Computed values

- Cr3O(SeO3)2F5 in P1: r2SCAN+rVV10 CBM spin splitting 0.00 eV
- spinel tricobalt tetroxide: r2SCAN+rVV10 CBM spin splitting 0.00 eV
- CsCrI3 (cesium chromium triiodide) in C2/c: DFT-r2SCAN CBM spin splitting 0.00 eV
- LuCrSe3 in Fddd: r2SCAN+rVV10 CBM spin splitting 0.04 eV
- molysite (iron(III) chloride) in R-3: r2SCAN+rVV10 CBM spin splitting 0.00 eV
- Cs2CrI4 in P4/mmm: DFT-r2SCAN CBM spin splitting 0.00 eV
- rhombohedral chromium(III) bromide: r2SCAN+rVV10 CBM spin splitting 0.87 eV
- MnFeSe2 in I-42d: DFT-r2SCAN CBM spin splitting 0.40 eV
- CuFeCl4 in Cmcm: r2SCAN+rVV10 CBM spin splitting 0.00 eV
- LuCr3Se6 in C2/m: r2SCAN+rVV10 CBM spin splitting 0.00 eV
- CsCr5Se8 in C2/m: DFT-r2SCAN CBM spin splitting 0.79 eV
- rutile-type vanadium(II) fluoride: r2SCAN+U CBM spin splitting 0.00 eV
- Mn2FeOF5 in Cm: r2SCAN+rVV10 CBM spin splitting 2.05 eV
- NiFe2TiO6 in R3: DFT-r2SCAN CBM spin splitting 1.35 eV
- NaFeO2 in Fd-3m: r2SCAN+U CBM spin splitting 0.00 eV
- NaCrSe2 in R-3m: DFT-r2SCAN CBM spin splitting 0.77 eV